DFT results

## PdPtGeSi [Pm]
DFT (r2SCAN) results
remark: doubtful: it includes the strain energy of another functional's geometry
E_mix (ref. Pt₂GeSi and Pd₂GeSi, both Pmc21): -12.67 meV/atom